- ScPt4Al3 [R-3m], (11-20) surface, 4.3 Å film: DFT (PBEsol) surface energy 1.59 J/m^2
- rhombohedral Ba$_{4}$ZrTa$_{2}$RuO$_{12}$ [R$\bar{3}$m, no. 166]: DFT (PBEsol) (remark: doubtful) hole effective mass (harmonic mean over directions) 7.268 m₀